Relaxed structures from a DFT study of the etch step (*O)Si(OH)3 + H2O(g) + H2O(g) → *OH + H2O(g) + Si(OH)4(g) (H2O breaking the last Si-O back bond, with a second H2O as the proton's relay; once the site has reacted with 2 H2O) on amorphous Si2N2O with 1.7 NH2, 3.4 OH and 3.4 NH per nm²

They can include metastable forms, forms that only their symmetry keeps from distorting, and reference structures, such as a clean host or a free molecule. Many lattices were held, and may come from another functional. Learned potentials proposed many of the starting structures, and made any amorphous part.

A slab (31 H, 37 N, 23 O and 35 Si atoms), relaxed in r2SCAN+rVV10 with the first 43 atoms held:
126
Lattice="10.922 0 0 0.0679 10.7905 0 0 0 30" pbc="T T F"
H 0.708 9.594 6
H 10.115 7.177 6.79
N 0.896 10.101 6.853
H 7.609 5.787 6.981
H 4.85 7.588 7.139
H 3.106 3.447 7.18
H 0.412 4.178 7.151
H 6.426 8.573 7.281
H 3.903 5.499 7.486
H 7.761 3.693 7.649
O 9.733 1.228 7.785
H 4.053 0.94 7.923
N 7.094 8.241 7.956
Si 10.594 10.637 7.956
N 2.712 3.195 8.079
Si 4.576 6.609 8.206
Si 7.427 6.565 8.23
Si 10.137 7.73 8.165
N 9.49 9.339 8.226
N 7.232 0.273 8.261
Si 1.631 9.395 8.302
H 3.095 9.39 8.338
N 7.762 3.069 8.437
Si 1.142 3.917 8.402
H 6.286 0.528 8.525
Si 8.35 1.501 8.583
N 0.922 7.84 8.628
Si 3.59 1.934 8.909
Si 7.85 9.495 8.861
N 6.018 6.035 9.082
N 8.939 6.819 9.06
N 0.775 10.541 9.269
N 3.588 7.161 9.469
O 0.424 2.97 9.571
N 1.164 5.246 9.554
Si 1.85 6.815 9.665
O 4.874 2.335 9.835
O 2.588 1.441 10.069
Si 8.107 3.356 10.133
N 8.503 1.684 10.305
N 9.365 4.446 10.44
Si 9.002 6.091 10.548
Si 0.161 4.258 10.594
Si 1.455 0.443 10.607
N 7.651 9.656 10.601
Si 6.16 5.459 10.732
N 6.684 3.823 10.947
Si 3.835 7.17 11.18
Si 7.776 0.532 11.254
Si 5.572 2.56 11.29
O 10.347 6.604 11.278
N 2.107 7.257 11.343
O 2.457 10.037 11.254
N 7.522 6.278 11.43
O 4.789 5.876 11.499
N 0.425 1.04 11.881
N 6.282 1.117 11.971
O 4.41 8.377 12.1
Si 1.816 8.786 12.054
N 0.147 9.111 12.078
O 4.633 3.339 12.34
N 0.438 4.024 12.311
Si 7.966 9.194 12.301
Si 10.439 7.636 12.543
N 8.802 10.713 12.524
Si 10.467 10.612 12.684
Si 0.818 2.415 12.871
N 8.837 7.904 12.951
Si 8.009 6.387 13.079
N 2.437 2.22 13.31
Si 5.921 0.171 13.417
N 6.614 9.321 13.356
Si 3.673 3.346 13.61
Si 4.022 8.981 13.618
Si 10.829 5.086 13.688
N 0.436 6.753 13.669
N 2.349 8.693 13.693
N 4.31 10.694 13.715
N 9.094 5.242 13.831
O 3.205 4.827 14.074
O 10.865 2.152 14.245
O 10.694 10.482 14.318
Si 3.207 1.096 14.403
N 7.036 6.562 14.479
O 6.658 0.9 14.702
Si 1.434 7.684 14.74
Si 6.485 8.207 14.739
N 4.242 2.407 14.949
N 4.805 8.213 14.906
N 0.697 4.531 15.104
Si 0.298 0.908 15.244
H 5.212 2.252 15.203
H 6.981 0.251 15.349
Si 2.287 5.028 15.436
Si 8.301 5.657 15.361
H 4.273 7.532 15.441
H 10.942 9.219 15.386
N 1.978 0.632 15.484
H 7.746 2.108 15.823
H 0.195 3.979 15.79
N 2.391 6.693 15.769
O 0.527 8.507 15.827
O 7.286 8.859 16.002
H 5.618 5.589 16.138
H 9.838 7.334 16.078
O 7.756 4.396 16.179
H 2.24 10.721 16.19
H 3.374 3.362 16.33
N 9.101 6.727 16.435
H 7.935 8.247 16.419
O 10.514 0.986 16.679
H 9.564 1.249 16.705
O 8.03 2.014 16.745
O 2.965 4.197 16.682
H 2.26 6.948 16.742
H 4.393 5.091 16.974
O 5.247 5.591 17.037
H 9.465 6.248 17.253
Si 8.223 3.457 17.568
O 9.748 4.131 17.623
H 6.166 4.907 17.832
H 10.236 3.754 18.363
O 6.919 4.383 18.38
H 8.396 1.708 19.014
O 8.343 2.663 19.085
H 6.676 4.001 19.232

A slab (31 H, 37 N, 23 O and 35 Si atoms), relaxed in r2SCAN+rVV10 with the first 43 atoms held:
126
Lattice="10.922 0 0 0.0679 10.7905 0 0 0 30" pbc="T T F"
H 0.708 9.594 6
H 10.115 7.177 6.79
N 0.896 10.101 6.853
H 7.609 5.787 6.981
H 4.85 7.588 7.139
H 3.106 3.447 7.18
H 0.412 4.178 7.151
H 6.426 8.573 7.281
H 3.903 5.499 7.486
H 7.761 3.693 7.649
O 9.733 1.228 7.785
H 4.053 0.94 7.923
N 7.094 8.241 7.956
Si 10.594 10.637 7.956
N 2.712 3.195 8.079
Si 4.576 6.609 8.206
Si 7.427 6.565 8.23
Si 10.137 7.73 8.165
N 9.49 9.339 8.226
N 7.232 0.273 8.261
Si 1.631 9.395 8.302
H 3.095 9.39 8.338
N 7.762 3.069 8.437
Si 1.142 3.917 8.402
H 6.286 0.528 8.525
Si 8.35 1.501 8.583
N 0.922 7.84 8.628
Si 3.59 1.934 8.909
Si 7.85 9.495 8.861
N 6.018 6.035 9.082
N 8.939 6.819 9.06
N 0.775 10.541 9.269
N 3.588 7.161 9.469
O 0.424 2.97 9.571
N 1.164 5.246 9.554
Si 1.85 6.815 9.665
O 4.874 2.335 9.835
O 2.588 1.441 10.069
Si 8.107 3.356 10.133
N 8.503 1.684 10.305
N 9.365 4.446 10.44
Si 9.002 6.091 10.548
Si 0.161 4.258 10.594
Si 1.46 0.438 10.607
N 7.647 9.659 10.602
Si 6.16 5.457 10.728
N 6.685 3.824 10.947
Si 3.835 7.166 11.185
Si 7.768 0.536 11.252
Si 5.572 2.56 11.291
O 10.35 6.593 11.282
N 2.106 7.253 11.347
O 2.462 10.035 11.26
N 7.521 6.288 11.41
O 4.79 5.873 11.496
N 0.431 1.034 11.884
N 6.275 1.115 11.967
O 4.398 8.364 12.127
Si 1.819 8.782 12.06
N 0.151 9.104 12.062
O 4.629 3.338 12.337
N 0.418 4.015 12.323
Si 7.963 9.205 12.302
Si 10.439 7.636 12.536
N 8.804 10.72 12.519
Si 10.466 10.601 12.669
Si 0.825 2.409 12.866
N 8.84 7.913 12.934
Si 8.001 6.411 13.052
N 2.439 2.225 13.323
Si 5.927 0.188 13.435
N 6.624 9.342 13.374
Si 3.683 3.352 13.616
Si 4.007 8.982 13.642
Si 10.791 5.087 13.704
N 0.405 6.749 13.686
N 2.329 8.687 13.711
N 4.311 10.692 13.722
N 9.043 5.222 13.82
O 3.205 4.825 14.08
O 10.897 2.133 14.269
O 10.696 10.449 14.303
Si 3.219 1.098 14.405
N 6.984 6.581 14.398
O 6.646 0.979 14.683
Si 6.475 8.208 14.73
Si 1.407 7.674 14.759
N 4.795 8.238 14.941
N 4.247 2.407 14.952
N 0.656 4.559 15.141
Si 0.318 0.85 15.227
H 5.223 2.261 15.194
Si 8.089 5.526 15.276
H 7.052 0.418 15.358
H 0.411 3.626 15.441
Si 2.287 5.016 15.445
H 4.295 7.484 15.405
N 1.992 0.605 15.488
H 10.822 9.113 15.458
O 7.325 4.21 15.847
N 2.371 6.679 15.778
O 0.487 8.456 15.872
O 7.327 8.798 15.994
H 2.267 10.655 16.151
H 3.375 3.327 16.264
H 9.7 6.899 16.33
H 7.827 2.712 16.449
H 6.556 4.405 16.469
H 7.837 8.121 16.479
H 9.542 1.195 16.63
N 8.871 6.352 16.552
O 10.499 0.956 16.658
O 2.908 4.115 16.663
H 2.238 6.925 16.754
O 8.091 2.006 17.092
H 4.565 4.512 17.448
H 9.042 5.798 17.386
O 5.507 4.69 17.632
H 10.389 3.763 18.118
H 5.794 4.095 18.344
O 9.489 3.907 18.428
Si 8.533 2.58 18.555
H 9.9 0.87 18.922
O 7.187 3.088 19.334
O 9.231 1.382 19.391
H 7.306 3.42 20.228

A slab (31 H, 37 N, 23 O and 35 Si atoms), relaxed in r2SCAN+rVV10 with the first 43 atoms held:
126
Lattice="10.922 0 0 0.0679 10.7905 0 0 0 30" pbc="T T F"
H 0.708 9.594 6
H 10.115 7.177 6.79
N 0.896 10.101 6.853
H 7.609 5.787 6.981
H 4.85 7.588 7.139
H 3.106 3.447 7.18
H 0.412 4.178 7.151
H 6.426 8.573 7.281
H 3.903 5.499 7.486
H 7.761 3.693 7.649
O 9.733 1.228 7.785
H 4.053 0.94 7.923
N 7.094 8.241 7.956
Si 10.594 10.637 7.956
N 2.712 3.195 8.079
Si 4.576 6.609 8.206
Si 7.427 6.565 8.23
Si 10.137 7.73 8.165
N 9.49 9.339 8.226
N 7.232 0.273 8.261
Si 1.631 9.395 8.302
H 3.095 9.39 8.338
N 7.762 3.069 8.437
Si 1.142 3.917 8.402
H 6.286 0.528 8.525
Si 8.35 1.501 8.583
N 0.922 7.84 8.628
Si 3.59 1.934 8.909
Si 7.85 9.495 8.861
N 6.018 6.035 9.082
N 8.939 6.819 9.06
N 0.775 10.541 9.269
N 3.588 7.161 9.469
O 0.424 2.97 9.571
N 1.164 5.246 9.554
Si 1.85 6.815 9.665
O 4.874 2.335 9.835
O 2.588 1.441 10.069
Si 8.107 3.356 10.133
N 8.503 1.684 10.305
N 9.365 4.446 10.44
Si 9.002 6.091 10.548
Si 0.161 4.258 10.594
Si 1.454 0.445 10.609
N 7.671 9.654 10.607
Si 6.159 5.458 10.731
N 6.683 3.82 10.953
Si 7.76 0.53 11.241
Si 3.83 7.173 11.185
Si 5.561 2.56 11.295
O 10.346 6.607 11.276
N 2.102 7.268 11.343
O 2.457 10.045 11.268
N 7.522 6.288 11.409
O 4.791 5.884 11.5
N 0.423 1.043 11.884
N 6.251 1.086 11.94
O 4.391 8.373 12.132
Si 1.807 8.795 12.065
N 0.136 9.12 12.077
O 4.625 3.333 12.348
N 0.44 4.018 12.312
Si 7.966 9.204 12.312
Si 10.441 7.637 12.542
N 8.781 10.746 12.547
Si 10.459 10.621 12.686
Si 0.834 2.414 12.874
N 8.841 7.914 12.946
Si 8.018 6.399 13.047
N 2.446 2.204 13.331
Si 5.906 0.165 13.419
N 6.621 9.319 13.374
Si 3.685 3.34 13.643
Si 3.989 8.969 13.649
Si 10.827 5.085 13.697
N 0.425 6.75 13.67
N 2.315 8.706 13.713
N 9.078 5.229 13.797
N 4.325 10.668 13.808
O 3.218 4.812 14.114
O 10.875 2.157 14.254
O 10.665 10.491 14.323
H 7.629 1.064 14.358
N 7.004 6.535 14.402
Si 3.204 1.097 14.451
O 6.703 0.965 14.638
Si 6.48 8.163 14.723
Si 1.395 7.681 14.768
N 4.782 8.159 14.922
N 4.248 2.387 14.956
N 0.678 4.569 15.133
H 4.339 7.276 15.182
Si 0.283 0.901 15.257
H 5.194 2.305 15.295
Si 8.159 5.521 15.273
H 10.826 9.161 15.409
N 1.958 0.62 15.511
Si 2.302 5.026 15.489
H 0.359 3.72 15.574
N 2.372 6.699 15.759
O 0.435 8.465 15.838
O 7.561 4.152 15.877
O 7.25 8.73 16.044
H 9.711 6.992 16.29
H 2.219 10.742 16.25
H 7.263 1.211 16.403
H 3.426 3.44 16.51
N 8.916 6.402 16.537
H 7.845 8.073 16.459
O 10.49 1.027 16.683
H 2.473 7.023 16.715
H 4.438 8.626 16.698
H 9.535 1.219 16.779
O 2.879 4.209 16.759
O 7.819 1.731 17.013
Si 7.377 3.288 17.239
H 9.162 5.846 17.351
O 5.717 6.133 17.627
O 4.156 8.487 17.631
O 5.834 3.324 17.715
H 5.476 4.232 17.763
H 5.118 6.898 17.751
H 6.59 6.468 17.86
H 4.597 9.174 18.14
O 8.441 3.953 18.287
H 8.539 3.543 19.149

A slab (31 H, 37 N, 23 O and 35 Si atoms), relaxed in r2SCAN+rVV10 with the first 43 atoms held:
126
Lattice="10.922 0 0 0.0679 10.7905 0 0 0 30" pbc="T T F"
H 0.708 9.594 6
H 10.115 7.177 6.79
N 0.896 10.101 6.853
H 7.609 5.787 6.981
H 4.85 7.588 7.139
H 3.106 3.447 7.18
H 0.412 4.178 7.151
H 6.426 8.573 7.281
H 3.903 5.499 7.486
H 7.761 3.693 7.649
O 9.733 1.228 7.785
H 4.053 0.94 7.923
N 7.094 8.241 7.956
Si 10.594 10.637 7.956
N 2.712 3.195 8.079
Si 4.576 6.609 8.206
Si 7.427 6.565 8.23
Si 10.137 7.73 8.165
N 9.49 9.339 8.226
N 7.232 0.273 8.261
Si 1.631 9.395 8.302
H 3.095 9.39 8.338
N 7.762 3.069 8.437
Si 1.142 3.917 8.402
H 6.286 0.528 8.525
Si 8.35 1.501 8.583
N 0.922 7.84 8.628
Si 3.59 1.934 8.909
Si 7.85 9.495 8.861
N 6.018 6.035 9.082
N 8.939 6.819 9.06
N 0.775 10.541 9.269
N 3.588 7.161 9.469
O 0.424 2.97 9.571
N 1.164 5.246 9.554
Si 1.85 6.815 9.665
O 4.874 2.335 9.835
O 2.588 1.441 10.069
Si 8.107 3.356 10.133
N 8.503 1.684 10.305
N 9.365 4.446 10.44
Si 9.002 6.091 10.548
Si 0.161 4.258 10.594
Si 1.453 0.445 10.609
N 7.667 9.655 10.608
Si 6.158 5.455 10.728
N 6.684 3.821 10.95
Si 7.765 0.533 11.249
Si 3.833 7.171 11.184
Si 5.568 2.556 11.292
O 10.344 6.607 11.281
N 2.103 7.265 11.343
O 2.454 10.042 11.264
N 7.521 6.286 11.408
O 4.79 5.879 11.497
N 0.419 1.039 11.884
N 6.263 1.096 11.95
O 4.405 8.37 12.125
Si 1.806 8.791 12.061
N 0.137 9.117 12.086
O 4.629 3.332 12.34
N 0.429 4.022 12.315
Si 7.964 9.206 12.314
Si 10.438 7.637 12.547
N 8.786 10.739 12.547
Si 10.459 10.618 12.694
Si 0.823 2.415 12.868
N 8.836 7.912 12.948
Si 8.008 6.399 13.046
N 2.436 2.213 13.31
Si 5.912 0.189 13.44
N 6.628 9.335 13.391
Si 3.677 3.343 13.62
Si 3.997 8.989 13.631
Si 10.822 5.085 13.703
N 0.422 6.75 13.677
N 2.326 8.7 13.704
N 9.069 5.231 13.819
N 4.312 10.689 13.761
O 3.211 4.824 14.075
O 10.87 2.163 14.252
O 10.665 10.492 14.334
Si 3.19 1.099 14.43
N 6.986 6.55 14.391
O 6.603 0.969 14.71
H 7.566 0.98 14.654
Si 6.466 8.175 14.722
Si 1.413 7.681 14.758
N 4.779 8.214 14.934
N 4.221 2.399 14.953
N 0.687 4.571 15.138
Si 0.286 0.91 15.257
H 5.164 2.296 15.305
Si 8.158 5.566 15.284
H 4.294 7.394 15.304
H 10.857 9.158 15.424
N 1.955 0.626 15.503
Si 2.318 5.027 15.46
H 0.381 3.711 15.566
N 2.397 6.699 15.762
O 0.468 8.458 15.843
O 7.472 4.277 15.973
O 7.211 8.645 16.107
H 9.866 6.939 16.235
H 3.366 3.341 16.292
H 7.976 8.055 16.334
H 2.281 10.782 16.261
N 8.975 6.503 16.465
H 4.337 9.233 16.46
O 10.477 1.061 16.679
O 2.951 4.156 16.68
H 2.348 6.982 16.735
H 9.633 1.522 16.813
O 3.936 9.625 17.268
H 8.978 6.15 17.416
H 6.247 7.726 17.42
Si 7.15 3.767 17.488
H 4.556 10.31 17.543
O 5.646 3.17 17.588
H 4.896 3.78 17.555
O 8.204 2.535 17.729
O 5.775 7.049 17.944
H 5.003 7.517 18.284
H 6.823 5.707 18.545
H 8.213 2.152 18.61
O 7.444 4.948 18.562

A slab (31 H, 37 N, 23 O and 35 Si atoms), relaxed in r2SCAN+rVV10 with the first 43 atoms held:
126
Lattice="10.922 0 0 0.0679 10.7905 0 0 0 30" pbc="T T F"
H 0.708 9.594 6
H 10.115 7.177 6.79
N 0.896 10.101 6.853
H 7.609 5.787 6.981
H 4.85 7.588 7.139
H 3.106 3.447 7.18
H 0.412 4.178 7.151
H 6.426 8.573 7.281
H 3.903 5.499 7.486
H 7.761 3.693 7.649
O 9.733 1.228 7.785
H 4.053 0.94 7.923
N 7.094 8.241 7.956
Si 10.594 10.637 7.956
N 2.712 3.195 8.079
Si 4.576 6.609 8.206
Si 7.427 6.565 8.23
Si 10.137 7.73 8.165
N 9.49 9.339 8.226
N 7.232 0.273 8.261
Si 1.631 9.395 8.302
H 3.095 9.39 8.338
N 7.762 3.069 8.437
Si 1.142 3.917 8.402
H 6.286 0.528 8.525
Si 8.35 1.501 8.583
N 0.922 7.84 8.628
Si 3.59 1.934 8.909
Si 7.85 9.495 8.861
N 6.018 6.035 9.082
N 8.939 6.819 9.06
N 0.775 10.541 9.269
N 3.588 7.161 9.469
O 0.424 2.97 9.571
N 1.164 5.246 9.554
Si 1.85 6.815 9.665
O 4.874 2.335 9.835
O 2.588 1.441 10.069
Si 8.107 3.356 10.133
N 8.503 1.684 10.305
N 9.365 4.446 10.44
Si 9.002 6.091 10.548
Si 0.161 4.258 10.594
Si 1.45 0.45 10.607
N 7.67 9.652 10.614
Si 6.159 5.461 10.732
N 6.685 3.823 10.952
Si 7.764 0.529 11.244
Si 3.833 7.184 11.183
Si 5.565 2.559 11.292
O 10.345 6.609 11.277
N 2.102 7.27 11.342
O 2.451 10.048 11.261
N 7.524 6.288 11.411
O 4.796 5.898 11.503
N 0.42 1.046 11.886
N 6.261 1.092 11.947
O 4.393 8.402 12.105
Si 1.801 8.798 12.054
N 0.129 9.122 12.074
O 4.624 3.346 12.33
N 0.438 4.025 12.313
Si 7.961 9.202 12.328
Si 10.436 7.64 12.541
N 8.78 10.745 12.554
Si 10.459 10.623 12.69
Si 0.832 2.42 12.872
N 8.838 7.909 12.957
Si 8.016 6.393 13.051
N 2.446 2.227 13.32
Si 5.914 0.173 13.432
N 6.629 9.318 13.414
Si 3.687 3.361 13.624
Si 3.989 8.992 13.628
Si 10.832 5.087 13.701
N 0.422 6.755 13.671
N 2.312 8.72 13.698
N 9.081 5.22 13.805
N 4.324 10.695 13.773
O 3.23 4.842 14.089
H 7.619 1.13 14.348
O 10.878 2.165 14.256
O 10.674 10.496 14.327
Si 3.215 1.119 14.432
N 6.994 6.517 14.398
O 6.706 0.983 14.647
Si 1.399 7.7 14.75
Si 6.43 8.133 14.741
N 4.252 2.414 14.939
N 4.754 8.174 14.886
N 0.705 4.574 15.136
Si 0.298 0.909 15.256
H 5.2 2.327 15.272
Si 8.152 5.503 15.272
H 4.186 7.47 15.354
H 10.831 9.163 15.434
N 1.975 0.635 15.493
Si 2.326 5.05 15.464
H 0.395 3.72 15.573
N 2.385 6.728 15.76
O 0.454 8.467 15.844
O 7.488 4.17 15.89
O 7.106 8.548 16.176
H 9.786 6.896 16.286
H 2.251 10.786 16.252
H 7.383 1.261 16.408
H 7.852 7.963 16.443
H 3.517 3.522 16.521
N 8.937 6.383 16.514
O 10.533 1.031 16.693
O 2.967 4.297 16.748
H 2.271 6.973 16.739
H 9.591 1.277 16.815
O 7.936 1.813 16.989
H 4.889 6.145 17.139
Si 7.341 3.311 17.271
H 5.816 7.391 17.32
H 9.051 5.891 17.395
O 5.761 3.214 17.637
O 5.315 6.708 17.799
O 8.229 4.01 18.435
H 5.508 3.661 18.461
H 5.799 5.779 19.131
H 7.69 4.391 19.151
O 6.041 5.047 19.75
H 5.674 5.275 20.607

A slab (31 H, 37 N, 23 O and 35 Si atoms), relaxed in r2SCAN+rVV10 with the first 43 atoms held:
126
Lattice="10.922 0 0 0.0679 10.7905 0 0 0 30" pbc="T T F"
H 0.708 9.594 6
H 10.115 7.177 6.79
N 0.896 10.101 6.853
H 7.609 5.787 6.981
H 4.85 7.588 7.139
H 3.106 3.447 7.18
H 0.412 4.178 7.151
H 6.426 8.573 7.281
H 3.903 5.499 7.486
H 7.761 3.693 7.649
O 9.733 1.228 7.785
H 4.053 0.94 7.923
N 7.094 8.241 7.956
Si 10.594 10.637 7.956
N 2.712 3.195 8.079
Si 4.576 6.609 8.206
Si 7.427 6.565 8.23
Si 10.137 7.73 8.165
N 9.49 9.339 8.226
N 7.232 0.273 8.261
Si 1.631 9.395 8.302
H 3.095 9.39 8.338
N 7.762 3.069 8.437
Si 1.142 3.917 8.402
H 6.286 0.528 8.525
Si 8.35 1.501 8.583
N 0.922 7.84 8.628
Si 3.59 1.934 8.909
Si 7.85 9.495 8.861
N 6.018 6.035 9.082
N 8.939 6.819 9.06
N 0.775 10.541 9.269
N 3.588 7.161 9.469
O 0.424 2.97 9.571
N 1.164 5.246 9.554
Si 1.85 6.815 9.665
O 4.874 2.335 9.835
O 2.588 1.441 10.069
Si 8.107 3.356 10.133
N 8.503 1.684 10.305
N 9.365 4.446 10.44
Si 9.002 6.091 10.548
Si 0.161 4.258 10.594
Si 1.457 0.44 10.608
N 7.65 9.666 10.599
Si 6.159 5.458 10.729
N 6.685 3.824 10.948
Si 3.83 7.165 11.182
Si 7.777 0.538 11.262
Si 5.569 2.565 11.294
O 10.349 6.601 11.277
N 2.102 7.255 11.344
O 2.458 10.034 11.256
N 7.521 6.283 11.417
O 4.79 5.877 11.498
N 0.433 1.036 11.89
N 6.288 1.129 11.997
O 4.39 8.37 12.111
Si 1.817 8.784 12.06
N 0.149 9.113 12.085
O 4.625 3.351 12.331
N 0.433 4.02 12.314
Si 7.966 9.194 12.29
Si 10.442 7.635 12.541
N 8.802 10.713 12.529
Si 10.467 10.611 12.692
Si 0.837 2.416 12.866
N 8.841 7.909 12.935
Si 8.011 6.397 13.059
N 2.451 2.227 13.325
N 6.604 9.306 13.33
Si 5.913 0.154 13.421
Si 3.696 3.351 13.626
Si 4.003 8.972 13.63
Si 10.817 5.089 13.695
N 0.424 6.75 13.676
N 2.331 8.69 13.706
N 4.303 10.681 13.713
N 9.074 5.238 13.826
O 3.228 4.821 14.107
O 10.895 2.158 14.254
O 10.682 10.49 14.333
Si 3.221 1.094 14.408
N 7.023 6.571 14.434
Si 6.469 8.191 14.708
O 6.664 0.758 14.779
Si 1.416 7.676 14.756
N 4.276 2.387 14.934
N 4.794 8.206 14.914
N 0.67 4.567 15.132
Si 0.314 0.903 15.25
H 5.229 2.259 15.242
Si 8.219 5.634 15.326
H 7.066 10.787 15.296
H 4.283 7.472 15.396
H 10.889 9.185 15.4
N 1.99 0.629 15.49
H 0.394 3.668 15.496
Si 2.292 5.02 15.46
N 2.374 6.687 15.782
O 0.484 8.481 15.837
O 7.296 8.873 15.947
H 7.504 1.658 15.979
O 7.585 4.361 16.079
H 9.818 7.169 16.189
H 2.264 10.75 16.224
H 3.415 3.374 16.364
H 7.907 8.267 16.414
N 9.027 6.597 16.485
O 10.537 1.061 16.687
H 9.562 1.207 16.719
O 2.868 4.124 16.695
O 7.995 1.86 16.802
H 2.261 6.944 16.758
H 9.279 6.121 17.346
Si 7.854 3.39 17.36
H 10.019 3.208 17.907
O 9.257 3.767 18.095
O 6.609 3.644 18.338
H 3.534 4.533 18.369
H 4.967 4.788 18.814
H 6.236 2.976 18.968
O 4.069 4.693 19.167
H 4.484 3.099 19.817
O 5.029 2.281 19.919
H 5.172 2.175 20.864

A slab (25 H, 37 N, 18 O and 34 Si atoms), relaxed in r2SCAN+rVV10 with the first 43 atoms held:
114
Lattice="10.922 0 0 0.0679 10.7905 0 0 0 30" pbc="T T F"
H 0.708 9.594 6
H 10.115 7.177 6.79
N 0.896 10.101 6.853
H 7.609 5.787 6.981
H 4.85 7.588 7.139
H 3.106 3.447 7.18
H 0.412 4.178 7.151
H 6.426 8.573 7.281
H 3.903 5.499 7.486
H 7.761 3.693 7.649
O 9.733 1.228 7.785
H 4.053 0.94 7.923
N 7.094 8.241 7.956
Si 10.594 10.637 7.956
N 2.712 3.195 8.079
Si 4.576 6.609 8.206
Si 7.427 6.565 8.23
Si 10.137 7.73 8.165
N 9.49 9.339 8.226
N 7.232 0.273 8.261
Si 1.631 9.395 8.302
H 3.095 9.39 8.338
N 7.762 3.069 8.437
Si 1.142 3.917 8.402
H 6.286 0.528 8.525
Si 8.35 1.501 8.583
N 0.922 7.84 8.628
Si 3.59 1.934 8.909
Si 7.85 9.495 8.861
N 6.018 6.035 9.082
N 8.939 6.819 9.06
N 0.775 10.541 9.269
N 3.588 7.161 9.469
O 0.424 2.97 9.571
N 1.164 5.246 9.554
Si 1.85 6.815 9.665
O 4.874 2.335 9.835
O 2.588 1.441 10.069
Si 8.107 3.356 10.133
N 8.503 1.684 10.305
N 9.365 4.446 10.44
Si 9.002 6.091 10.548
Si 0.161 4.258 10.594
Si 1.459 0.439 10.608
N 7.644 9.66 10.603
Si 6.16 5.459 10.728
N 6.685 3.824 10.951
Si 3.833 7.168 11.185
Si 7.766 0.536 11.253
Si 5.565 2.565 11.296
O 10.348 6.601 11.277
N 2.105 7.257 11.345
O 2.461 10.036 11.261
N 7.521 6.29 11.408
O 4.791 5.877 11.497
N 0.432 1.037 11.887
N 6.275 1.119 11.978
O 4.397 8.368 12.125
Si 1.818 8.785 12.063
N 0.148 9.11 12.07
O 4.632 3.345 12.349
N 0.433 4.015 12.314
Si 7.964 9.203 12.303
Si 10.44 7.637 12.537
N 8.8 10.721 12.521
Si 10.464 10.608 12.674
Si 0.837 2.413 12.87
N 8.839 7.912 12.941
Si 8.012 6.404 13.048
N 2.45 2.22 13.325
Si 5.924 0.178 13.437
N 6.626 9.329 13.378
Si 3.689 3.349 13.639
Si 4.005 8.972 13.645
Si 10.815 5.085 13.692
N 0.415 6.749 13.673
N 2.327 8.692 13.712
N 4.316 10.68 13.74
N 9.065 5.218 13.791
O 3.215 4.818 14.112
O 10.895 2.143 14.263
O 10.674 10.466 14.313
Si 3.22 1.094 14.416
N 6.993 6.533 14.4
O 6.681 0.94 14.704
Si 6.474 8.168 14.719
Si 1.403 7.673 14.76
N 4.26 2.387 14.95
N 4.797 8.202 14.928
N 0.662 4.571 15.132
Si 0.315 0.867 15.227
H 7.081 0.29 15.299
H 5.211 2.246 15.259
H 7.384 3.349 15.258
Si 8.114 5.464 15.255
H 4.283 7.452 15.386
H 10.817 9.122 15.429
N 1.984 0.608 15.488
H 0.363 3.699 15.541
Si 2.29 5.017 15.477
N 2.372 6.692 15.775
O 7.493 4.09 15.865
O 0.459 8.452 15.853
O 7.334 8.768 15.979
H 2.249 10.683 16.18
H 9.675 6.841 16.353
H 3.399 3.41 16.453
H 7.834 8.086 16.469
N 8.836 6.303 16.563
H 9.567 0.924 16.718
O 10.525 0.966 16.676
O 2.849 4.168 16.735
H 2.269 6.943 16.753
H 8.988 5.774 17.412
